Computed values

Q: What does DD-r²SCAN give for W on Ga's site in zinc-blende GaAs (F-43m) (in its lowest form at each charge)?
A: The relaxation volume for q = -1, E<sub>F</sub> at the VBM is 3.1 Å3, the relaxation volume ΔV<sub>rel</sub> of the -1 charge state, Fermi energy at the conduction band edge is -15.2 Å3, the strain derivative of the defect formation energy, dE_f/dε, for biaxial tension in the (001) plane, q = -1, E<sub>F</sub> at the VBM is -16 meV/% and the slope of defect formation energy vs. tensile strain, uniaxial stress along [110], charge -1, Fermi level at the valence band edge is -8 meV/%.

Q: What does PBEsol on r²SCAN geometries give for gallium interstitial in amorphous Ta<sub>3</sub>N<sub>5</sub> (charge state +3, E<sub>F</sub> at midgap, averaged over the lowest-energy site of each cell) (remark: not checked against measurements; a learned potential made the glass)?
A: The solution energy relative to bulk Ga is -1.84 eV and the incorporation energy relative to an isolated Ga atom is -4.91 eV.

Task: estimate the HSE06-D3(BJ)//r²SCAN+rVV10 with a ωB97M-V cluster correction result for the etch step (*O)2Si(OH)2 + H2O(g) → (*O)Si(OH)3 + *OH (H2O breaking the Si-O back bond; once the site has reacted with 1 H2O) on a-SiO<sub>2</sub> with a free-OH surface coverage of 1.4 groups/nm² (Si center with Si-O distances of 1.61, 1.63, 1.63 and 1.64 Å before reaction, 1.61 Å bond cleaved, 1.45 nm² simulation cell) (remark: r2SCAN+rVV10 missed its lab check on barriers; one patch of a glass that a learned potential made; one site of one small amorphous model; the surface is metastable, as it has a lower form).
Answer: E<sub>act</sub> (adsorbed reactants → TS) 1.67 eV, E(TS) − E(separated reactants) 0.98 eV and reverse barrier 1.37 eV

Q: What does r²SCAN give for decohesion at a (0001) layer of tantalum atoms substituting for ruthenium in hexagonal elemental ruthenium (P6<sub>3</sub>/mmc) (tantalum sheet concentration 15.79/nm², equivalent to 1 in each primitive planar cell, neutral supercell, split at an interlayer distance of 2.13 Å) (remark: not checked against measurements; may be of another magnetic state)?
A: The relaxed cleavage energy (sum over both faces) is 5.75 J/m².

Q: What does PBEsol (partly with r²SCAN force constants) + T-matrix and Boltzmann transport give for the nickel interstitial (Ni<sub>i</sub>) in wurtzite aluminium nitride (q = +1, S = 1/2, n<sub>def</sub> = 1 × 10²⁰ cm⁻³, T = 300 K, RTA solution, no scattering by free electrons or holes) (remark: the same calculation in r2SCAN missed its lab check on dopants that give free carriers; the defect's scattering is probably a little low; leaves out scattering by the defect's spin or reorientation; sensitive to a small gap between the defect's levels)?
A: The upper cutoff frequency for 50% of the cumulative phonon thermal conductivity is 6.1 THz and the phonon MFP at 50% thermal conductivity accumulation is 66 nm.

Q: What does HSE06 ΔSCF on r²SCAN+rVV10 geometries give for a C atom (in C4H10AlO; bonded to 3 H and Al) of the adsorbed product of the step O-H* + AlMe2(OiPr) → O-AlMe(OiPr)* + CH4 on OH-terminated β-Ga<sub>2</sub>O<sub>3</sub>(010) with 5.8 terminal and 5.8 bridging hydroxyls per nm² (surface coverage 0.73 nm⁻²) (remark: not checked against measurements; the product may have lower forms)?
A: The C 1s binding energy shift relative to C bonded to 3 H and Al in gas-phase AlMe2(OiPr) is -1.23 eV.

Task: estimate the HSE result for the platinum interstitial (Pt<sub>i</sub>) in corundum (aluminium oxide) (charge -1, spin 1/2, about C1 symmetry, nucleus: Al with 4 O at 1.77 to 2.00 Å, 2.29 Å from the atom with the most spin) (remark: this charge is never the stable one; the isotropic part lacks core polarization).
Answer: principal ²⁷Al hyperfine coupling of smallest magnitude 119 MHz, intermediate-magnitude principal value of the ²⁷Al hyperfine tensor 119 MHz and principal ²⁷Al hyperfine coupling of largest magnitude 137 MHz

Q: What does LAK on r²SCAN geometries give for a Ga atom (bonded to 4 O at 1.83 to 1.93 Å) in gallium zinc oxide (amorphous, 2 Ga per 1 Zn) (defect-free quenched configuration #7) (remark: such values missed their lab check; a learned potential made the glass; the sign means little, as η is near 1)?
A: The NQCC C_Q for Ga-71 is 18.9 MHz.

Q: What does PBEsol ΔSCF on r²SCAN+rVV10 geometries give for a C atom (bonded to H and 2 C; one of 3 alike) of adsorbed InCp (with a ligand detached from its metal) on bare, unpassivated amorphous InGaZnO<sub>4</sub> (surface coverage 0.86 nm⁻²) (remark: not checked against measurements; one small patch, and a learned potential made the glass; partly dissociated, with a bond stretched by over 18%)?
A: The core-level C 1s binding-energy shift (relative to C bonded to H, 2 C and In in gaseous InCp) is -0.16 eV.

Task: estimate the r²SCAN+rVV10 result for SiH2(NEt2)2 adsorbed on W(110), with half a layer of O in threefold hollows (2×1) (non-dissociative adsorption, θ = 0.59 nm⁻²) (remark: at best metastable, as a reacted form is lower in r2SCAN+rVV10).
Answer: adsorption-induced deformation energy of the surface 0.65 eV, adsorbate strain energy (distortion/interaction analysis) 1.54 eV, adsorbate-slab interaction energy, excluding deformation energies -3.99 eV and non-local van der Waals contribution to the adsorption energy -1.01 eV

Task: estimate the GGA-PBEsol result for diffusion of the pair of substitutional As and a vacancy on Si sites along the (101) twin boundary in C54 TiSi2 (a shortest, c longest) (remark: not checked against measurements).
Answer: migration barrier along [010] 1.91 eV, migration barrier along [-101] 1.87 eV, lowest-direction migration energy relative to bulk 1.09 eV and migration barrier in the easiest direction minus the bulk's, plus the segregation energy -0.13 eV

Task: estimate the LAK on r²SCAN geometries result for an O atom (bonded to 2 Ga and 1 Zn; to 3 Ga and 1 Zn without the defect; 3.29 Å from the defect) at interstitial H (charge -1; as H on metal; nearest metals Zn at 1.6 Å, Ga at 1.7 Å, Ga at 3.2 Å, Ga at 3.5 Å and Zn at 3.6 Å) in amorphous In-Ga-Zn-O (In:Ga:Zn = 2:3:1) (remark: such values missed their lab check; a learned potential made the glass; usually not the lowest form at this charge; the sign means little, as η is near 1).
Answer: oxygen-17 quadrupolar coupling C_Q 3.54 MHz

Q: What does LAK with a full core hole on r²SCAN geometries give for an O atom (neighbours In at 2.15 Å (which has 5 O), In at 2.19 Å (5 O), In at 2.23 Å (5 O), In at 2.62 Å (5 O); 1.94 Å from the defect) at an O vacancy (charge 0; the missing O was bonded to 4 In; nearest metals In at 2.0 Å, In at 2.1 Å, In at 2.3 Å, In at 2.4 Å and In at 3.5 Å) in indium zinc oxide (amorphous, 5 In per 1 Zn) (broadening width 1 eV, energies corrected to reproduce the experimental peak in ZnO) (remark: not checked against measurements; a learned potential made the glass; it may ionize in a larger cell)?
A: The cross section at the 1st of 2 maxima in the O K-edge NEXAFS spectrum is 1.14 Mb and the X-ray absorption cross-section σ at the 2nd of 2 O K-edge peaks is 0.53 Mb.

Q: What does HISS give for interstitial H in amorphous Sn-Zn oxide (Sn:Zn = 1:2) (154-atom sample no. 5) (remark: a learned potential made the glass; not checked against measurements)?
A: The depth of the (+1/-1) level below the conduction band edge with each charge state at its most stable site and only the hydride counted at -1 is -0.42 eV and the thermodynamic (+1/-1) level measured downwards from the conduction band minimum, with the site optimized separately for each charge state is 0.24 eV.

Task: estimate the transition-state theory on RPBE//r²SCAN+rVV10 result for the etch step (*Ge)(*GeH)GeF2 + HF(g) → (*GeH)GeF3 + *GeH (HF breaking the Ge-Ge back bond; once the site has reacted with 1 HF) on Ge(110) with a single hydrogen atom chemisorbed on each first-layer germanium atom (periodic slab with a lateral area of 1.36 nm²) (remark: r2SCAN+rVV10 missed its lab check on barriers; a higher saddle may lie on the way).
Answer: decadic logarithm of the barrier-crossing frequency per vacant site in s⁻¹ from the gas at 1 Torr and 25 °C -18.1, decadic logarithm of the barrier-crossing frequency per vacant site in s⁻¹ from the gas at 1 Torr and 250 °C -9.1, decadic logarithm of the barrier-crossing frequency per vacant site in s⁻¹ from the gas at 1 Torr and 600 °C -4.3 and log10 of the forward rate constant (s⁻¹) at 25 °C, starting from the adsorbed reactant -11.1

Q: What does DD-r²SCAN give for carbon replacing nitrogen next to a nitrogen vacancy (CN–VN) in β-trisilicon tetranitride (N sites with 3 Si ligands, mean bond length 1.73 Å, and 3 Si ligands, mean bond length 1.74 Å, net spin moment 0 μB when the charge is +2 and 1 μB when it is +1, metastable geometry at charge +1) (remark: one charge is never the lowest (negative U))?
A: The trap level E<sub>t</sub> − E<sub>v</sub> (+/2+) is 1.99 eV and the trap depth E<sub>c</sub> − E<sub>t</sub> (+/2+) is 4.96 eV.